Calculated properties

compound; case; method; remark; net growth per cycle (GPC) of Ru at 200 °C [atoms/nm²]; net growth per cycle (GPC) of Ru at 300 °C [atoms/nm²]
Ru(101̄5) substrate under thermal ALD of Ru (Ru(cymene)(chd) dose, then O₂, then H₂); doses: 10 Pa for 2 s then 100 Pa for 10 s then 100 Pa for 10 s, with 5 s purges, chd: 1,3-cyclohexadiene, cymene: p-cymene; a mean-field microkinetic model on rev-vdW-DF2 (worse than guessing on published processes); "this model missed its lab check; every site acts as a step edge in the model; the precursor already loosens a ligand as it lands; the model has no sink for the precursor's carbon, so any that stays limits growth; by-products leave only because the model's crowding weakens their binding; self-limited growth; not yet steady"; 0.24; 2.5